Simulation summary

| Crystal | Symmetry | System | Functional | Magnetization M [μ_B/atom] |
|---|---|---|---|---|
| trigonal LiRaFeF6 | P312 | (11-20) surface plane, t_film = 10.6 Å | r²SCAN+rVV10 | 0.56 |